| compound | symmetry | case | functional | result |
|---|---|---|---|---|
| orthorhombic NiTi3Si4 | Pmm2 | at 16 GPa | r²SCAN | DOS near EF (about ±0.2 eV) 0.582 states/eV per atom |
| CaB6 | Pm-3m | - | GGA-PBEsol | frequency of the lowest Γ-point optical mode (negative values denote imaginary frequencies) 122.2 cm⁻¹ |
| orthorhombic NiCo2FeB2 | Fmm2 | -3% biaxial strain in the (100) plane, other dimensions held | PET-OMat-S (machine-learned potential) | energy relative to the unstrained structure 29.26 meV per atom; average of the two in-plane principal stresses (tension taken as positive) -19.04 GPa |
| tetragonal ZrHfN2 | P4/mmm | -1% uniaxial strain along [100] | PBEsol+SOC | DOS near EF (about ±0.2 eV) 0.308 states/eV per atom; mean magnitude of the group velocity on the Fermi surface 9.996 10⁵ m/s |
| orthorhombic Sn2GeSi | Pmm2 | +1.5% biaxial strain in the (100) plane | r²SCAN | atomic volume 28.5 Å³/atom |
| trigonal Al2InN2As | P3m1 | - | r²SCAN | atomic volume 15.8 Å³/atom |
| Ga5AlP6 | Pm | +3% biaxial strain in the (001) plane | GGA-PBEsol | unit-cell parameter a 6.863 angstrom; unit-cell parameter b 3.965 angstrom; c-axis lattice parameter 9.299 angstrom; ρ 3.684 g/cm3; avg. NN distance rNN 2.361 angstrom; smallest first-neighbour distance of phosphorus 2.357 angstrom |
| Bi5SbSe2Te7 | P3m1 | - | DFT-LDA | atomic volume 31.6 Å³/atom |